Simulation summary

Compound, Symmetry, Method, Interband part of Im ε(ω) at a photon energy of 3 eV, Interband part of Im ε(ω) at a photon energy of 5 eV
Cu5AgAu4, "Pmmm, orthorhombic", r²SCAN, 6.7, 4.7